First-principles data

Within WC, La$_{4}$RuIr (100) (space group Cmmm, #65) (14.1 Å thick layer) (remark: doubtful: it includes the strain energy of another functional's geometry) is found to have a specific surface energy of 0.78 J/m^2. Ta8Ag (space group I4/mmm) was studied in MS-PBEl, where its electronic DOS in a window of about ±0.2 eV centered on the Fermi energy equals 0.864 states/eV per atom. Within PET-OMat-S+D3(BJ) (machine-learned potential), In$_{3}$GaTeSe$_{3}$ (space group Pm, #6) is found to have a wavenumber of the lowest-lying optical phonon at the Brillouin zone centre (negative if imaginary) of 39.34 cm⁻¹. Within HSE, phosphorus-site silicon (site 2 of 3) in In$_{6}$P$_{3}$AsSb$_{2}$ (space group Pm, #6) (on 1 of 6 sublattice sites) is found to have a calculated energy of the lowest unoccupied state relative to the highest occupied state of 0.000 eV. Within r²SCAN, the neutral titanium vacancy (site 1 of 3) in Zr$_{5}$Ti$_{3}$N$_{8}$ (space group P2/m, #10) (calculated in a cell of 32 atoms) is found to have an electronic DOS in a window of about ±0.4 eV centered on the Fermi energy of 0.311 states/eV per atom. The (001) surface of Ta5Ru6Cu (space group Immm) (19.7 Å film) was studied in vdW-DF2, where its work function φ equals 5.03 eV. TlFeS$_{2}$ (100) (space group C2/m, #12) (15.1 Å thick layer) was studied in DFT-LDA (remark: not the ground state; doubtful), where its work function φ equals 4.13 eV. Within DFT-LDA, SbAs$_{3}$Ag$_{4}$Se$_{8}$ (space group R-3m, #166) (remark: doubtful: it includes the strain energy of another functional's geometry) is found to have a mixing energy relative to SbAgSe$_{2}$ and AsAgSe$_{2}$ in the R-3m structure of 8.375 meV per atom.